DFT results

At the HSE06 hybrid DFT level, Sb on Si's site next to interstitial Si in diamond cubic Si [Fd-3m] (charge 0, spin 1/2, about Cs symmetry, nucleus: Si with 4 Si at 2.32 to 2.37 Å, 5.08 Å from the atom with the most spin, mean of 2 alike) (remark: the isotropic part lacks core polarization) shows an eigenvalue of A(²⁹Si) closest to zero of -39.6 MHz, a median-magnitude eigenvalue of A(²⁹Si) of -39.8 MHz and a ²⁹Si HF tensor principal value A$_{ii}$ (largest in magnitude) of -50.0 MHz.